GeSb2Te4 (GST124) (space group Cm, No. 8) by DFT-HSE06 → calculated VBM–CBM gap 0.36 eV
Sb6Se4S2Te3 (space group P-1, No. 2) by HSE06+D3 → calculated VBM–CBM gap 1.17 eV
Ni3AgAl4 (space group P4/mmm, No. 123) by DFT-r2SCAN → calculated VBM–CBM gap 0.00 eV
PbZnTe2 (space group P3m1), sheet, 1 layer by GW (G0W0 from r2SCAN) → calculated VBM–CBM gap 2.51 eV
GaAlPSb (space group Cm), (010) surface, 6.1 Å film by DFT-r2SCAN → calculated VBM–CBM gap 0.87 eV
(110)-oriented Al2AsBi surface (space group I-42d, No. 122), 6.4 Å film by HSE12+SOC → calculated VBM–CBM gap 0.46 eV
Au4Ag3In2, film, in (001) orientation,, about 8 Å thick (on the ordered crystal's own axes) by DFT-HSE06 → calculated VBM–CBM gap 0.00 eV
Ta5Sn (space group Cmmm, No. 65) by DFT-HSE06 → calculated VBM–CBM gap 0.00 eV
perovskite lanthanum yttrium oxide by DFT-PBEsol → calculated VBM–CBM gap 4.37 eV
(001)-oriented Ba2AuO4 surface (space group I4/mmm, No. 139), 12.9 Å film by HSE12s → calculated VBM–CBM gap 0.00 eV
BaPb4S5 (space group Immm) by TPSSh → calculated VBM–CBM gap 1.60 eV
ordered RhPSe0.5S0.5 (space group P21, No. 4) by DFT-r2SCAN → calculated VBM–CBM gap 1.46 eV
RuNi4Al5 (space group P4/mmm, No. 123) by r2SCAN+rVV10 → calculated VBM–CBM gap 0.00 eV
Ir3PtAl4 (space group Pmmm, No. 47) by DFT-HSE06 → calculated VBM–CBM gap 0.00 eV
YScPd2 (space group Fm-3m), (110) surface, 7.1 Å film by DFT-r2SCAN → calculated VBM–CBM gap 0.00 eV
Mg4NiCu2 (space group R-3m), (0001) surface, 14.0 Å film by DFT-HSE06 → calculated VBM–CBM gap 0.00 eV